Calculations on an O atom (bonded to 1 Ga and 2 Zn; 3.67 Å from the defect) at interstitial H (charge -1; as a hydroxyl; nearest metals Zn at 2.4 Å, Zn at 2.5 Å, Zn at 2.6 Å, In at 3.1 Å and Ga at 3.3 Å) in InGaZnO4 (amorphous, low density, 5.24 g/cm³) with HSE06 on r2SCAN geometries (remark: such values missed their lab check; a learned potential made the glass; metals trap two of the electrons, and in HSE06 such forms are almost never as stable as charge +1; includes a lasting rearrangement of the glass) yield a NQCC C_Q for ¹⁷O of -4.46 MHz.